Simulation summary

YSc<sub>5</sub>C<sub>2</sub> (space group C2/m) was studied in r2SCAN, where its transverse speed of sound in a polycrystal equals 3.671 km/s and its elastic Debye temperature equals 442.8 K.
Co<sub>10</sub>Ni<sub>3</sub>Pt<sub>3</sub> (space group Imm2) was studied in MACE-MPA-0 (machine-learned potential), where its transverse speed of sound in a polycrystal equals 3.048 km/s and its elastic Debye temperature equals 442.1 K.
Within PET-OMat-S (machine-learned potential), TaV<sub>5</sub>Nb (space group P-1) is found to have a transverse speed of sound in a polycrystal of 1.743 km/s and an elastic Debye temperature of 239.2 K.
Within MACE-MPA-0 (machine-learned potential), ordered Cu<sub>2</sub>GeTe<sub>2.5</sub>Se<sub>0.5</sub> (space group P1) is found to have a transverse speed of sound in a polycrystal of 1.693 km/s and an elastic Debye temperature of 188.8 K.
Sc<sub>3</sub>RuGa<sub>2</sub>Al<sub>2</sub>Zn (space group Amm2) was studied in PET-MAD-S 1.6 (machine-learned potential), where its transverse speed of sound in a polycrystal equals 3.226 km/s and its elastic Debye temperature equals 411.7 K.
Within PET-MAD-S 1.6 (machine-learned potential), Ba<sub>4</sub>Ir<sub>3</sub>RhSb<sub>4</sub>F<sub>4</sub> (space group I-42m) is found to have a transverse speed of sound in a polycrystal of 1.775 km/s and an elastic Debye temperature of 208.4 K.
Al<sub>6</sub>S<sub>2</sub>OSe<sub>6</sub> (space group Imm2) was studied in MACE-MPA-0 (machine-learned potential), where its transverse speed of sound in a polycrystal equals 2.598 km/s and its elastic Debye temperature equals 295.1 K.
CsHg<sub>2</sub>TlTe<sub>2</sub>Se<sub>2</sub> (space group C2) was studied in PET-MAD-S 1.6+D3(BJ) (machine-learned potential), where its transverse speed of sound in a polycrystal equals 1.051 km/s and its elastic Debye temperature equals 104.1 K.